crystal & symmetry & system & theory & remark & result \\
\hline
cadmium(II) telluride & - & vacancy-vacancy pair (V$_{\mathrm{Cd}}$–V$_{\mathrm{Cd}}$), charge -2, atom: Te with 3 Cd at 2.77 to 2.80 Å, 2.6 Å from the defect & HSE06 ΔSCF on r²SCAN geometries & such values missed their lab check, which had only other elements & E$_B$(Te 3d) − E$_B$(Te 3d, perfect crystal) -1.08 eV \\
amorphous Ga-Zn oxide (Ga:Zn = 2:1) & - & Zn atom (with a share of the trapped electrons; neighbours O at 2.03, 2.06 and 2.44 Å; nearest metal Ga at 2.43 Å; 1.74 Å from the defect) at an O vacancy (charge 0; the missing O was bonded to 2 Ga and 1 Zn; nearest metals Ga at 1.7 Å, Zn at 1.7 Å, Ga at 2.4 Å, Ga at 3.2 Å and Ga at 3.5 Å) & LAK ΔSCF on r²SCAN geometries & not checked against measurements; a learned potential made the glass & Zn 2p binding energy relative to the average for zinc in the defect-free film 0.39 eV \\
bare molybdenum (110) substrate & - & band of the wag of CH2 bonded to two Mo and N (mixed with the rock of CH3 bonded to N; one mode per cell) at the reacting site after the step NMe2* → MeN=CH2* + H* (earlier: NMe2 is adsorbed alone), supercell cross-section 1.1 nm² & rev-vdW-DF2 & such values missed their lab check in r2SCAN+rVV10; the product may have lower forms & harmonic normal-mode frequency 1175 cm^-1 \\
quartz (silicon(IV) oxide) & P3$_2$21 & C-F pair (C$_{\mathrm{Si}}$–F$_{\mathrm{i}}$), μ$_{tot}$(q = -2) = 1 μB, μ$_{tot}$(q = -3) = 0 μB & DD-r²SCAN & it has rearranged away from the named sites; the pair isn't bound at some charges; an unsure charge correction & mass-weighted displacement ΔQ between charge states -2 and -3 15.37 amu^½ Å; maximum ionic displacement between the -2 and -3 charge states 1.72 Å \\
AlN (0001) surface, H-covered & - & reaction N2H4(g) + H* → N2H3* + H2(g) (exchange with a surface group; the molecule's H atom bonds to the surface group's H atom, and the rest of the molecule stays on the surface) at a surface Al atom, θ(H) = 3/4 of atop sites, 1.00 nm² surface cell & rev-vdW-DF2//r²SCAN+rVV10 & not checked against measurements; other bonds change too & E(TS) − E(adsorbed products) 0.62 eV \\
RhSi & Pnma & Cu migration by the vacancy mechanism, on Si's site, paired with a vacancy of Si, axes b < a < c & RPBE on r²SCAN geometries & not checked against measurements; activation energies built on it missed their lab check & E$_m$ along [010] 0.51 eV; upper bound on the barrier to 3D long-range migration, E$_m$ 1.58 eV; energy of the highest solute–vacancy exchange transition state above the lowest-energy solute–vacancy pair 0.30 eV \\
C-site vacancy close to the SiO$_2$/4H-SiC interface, model 3 with SiO$_2$ on both polar faces & - & 3.2 Å into 4H-SiC from interface 2 (C face, (000-1), 4H-SiC/SiO$_2$), site bonded to 4 Si & r2SCAN meta-GGA & one site in one model; includes a wider rearrangement of the stack; the carrier is trapped on other atoms nearby; involves a charge that breaks a bond of the interface's own; the same calculation in HSE06 missed its lab check & defect effective U parameter centered on charge state -1 -0.16 eV \\
ferroelectric orthorhombic hafnium(IV) oxide & - & Y on the Hf site, charge 0, spin 1/2, about C1 symmetry, nucleus: Y with 7 O at 2.15 to 2.43 Å, part of the defect, 4.67 Å from the atom with the most spin & PBEsol on HSE06 geometries & a lower, rearranged state exists; the defect's images may have set the spin's place; the electron may be partly the host's own & atomic spin population (Voronoi partitioning) 0.004 electrons \\
germanium & - & Zn in an interstitial position, at the measured lattice, charge +1, spin 1/2, about Td symmetry, nucleus: Ge with 4 Ge at 2.44 to 2.45 Å, 10.11 Å from the atom with the most spin, mean of 12 alike & PBEsol on HSE06 geometries & probably depends on the cell's size; the isotropic part lacks core polarization & isotropic component of the germanium-73 hyperfine tensor -3.81 MHz; uniaxial part (A∥ − A$_{iso}$)/2 of the Ge-73 hyperfine tensor -0.11 MHz \\
Mg$_3$CdTe$_4$ & P-43m & P on the Mg site, alloy with ordered site occupancies & DD-RSH-CAM & - & d$_{NN}$(P–Te) at q = 0 2.70 Å; off-center displacement of P (charge state 0) 0.57 Å; d$_{NN}$(P–Te) at q = -1 2.64 Å; off-center displacement of P (charge state -1) 1.06 Å; d$_{NN}$(P–Te) at q = -2 2.49 Å; off-center displacement of P (charge state -2) 2.32 Å \\
Co/Si-terminated CoSi$_2$(110) with Cl at the transition state for inward diffusion & - & chlorine coverage 1.2 nm⁻², connecting the most favorable sites on the surface and at most 2.15 Å beneath it & rev-vdW-DF2 & the saddle leads to a state with a displaced host atom & vertical offset of Cl above the highest atoms of the clean substrate -2.29 Å; Cl–Co NN distance 2.06 Å; Cl–Si NN distance 2.15 Å; q$_{Bader}$(Cl) -0.91 e \\
clean GaAs(110) & - & surface Ga atom (bonded to 3 As, and to C of the adsorbate; 0.3 Å below the adsorbate-free surface's top heavy atom) beside intact adsorbed hexafluorobutadiene, coverage 0.74 × 10¹⁴ cm⁻² & r²SCAN ΔSCF on r²SCAN+rVV10 geometries & its lab check passed, but had no case like this & binding energy offset of the gallium 2p3/2 photoemission peak from the substrate's own peak -0.13 eV; initial-state part of BE(Ga 2p3/2) − BE(substrate Ga 2p3/2) -0.36 eV; screening component of the substrate-referenced gallium 2p3/2 binding-energy shift 0.23 eV \\